Crystal & Space group & System & Theory & Result \\
\hline
SnCsClI$_2$ & Pmmm & uniaxial [010] strain of -1% & DFT (PBE) & hole mass (harmonic mean over directions) 0.377 m_e \\
Pt3NiSi4 & Pm & - & DFT (PBEsol) & lattice constant a 5.461 Å; lattice constant b 3.527 Å; lattice constant c 5.877 Å; density 11.10 g/cm³; mean distance to the nearest neighbour 2.371 Å; β of the conventional cell 90.23 ° \\